Cd6Zn2SSe7 (P3m1), +4.5% biaxial strain in the (0001) plane by DFT-LDA -> cell volume per atom 26.8 Å³ per atom
Ta2W3V4 (P-3m1) by MACE-MPA-0 (machine-learned potential) -> formation energy -0.05 eV per atom
HfSnO4 (Cmmm), external pressure of 3 GPa by HSE06 hybrid DFT -> calculated band gap 4.28 eV
Cu2SnGeP4 (I-4) by WC -> calculated band gap 0.00 eV
Ca2AuGa3 (Cm), -0.8% uniaxial strain along [001] by MACE-MPA-0 (machine-learned potential) -> lowest zone-centre optic mode frequency (negative when imaginary) 56.54 cm^-1
NiCuAg2 (C2/m) by r2SCAN meta-GGA -> magnetization M 0.12 μB per atom
Y6In2GaP3 (C2/m) by DFT (PBEsol) -> formation energy -1.05 eV per atom
IrIn2 (P4/mmm) by optB88-vdW (remark: doubtful: it includes the strain energy of another functional's geometry) -> formation energy -0.02 eV per atom